DFT results

| compound | symmetry | case | functional | remark | calculated minimum direct band gap [eV] |
|---|---|---|---|---|---|
| Ge3Sn | P-3m1 | +0.8% biaxial strain parallel to (0001) | PBE0 | doubtful: the step to a band edge, which was taken from another method's bands, may not hold here | 0.608 |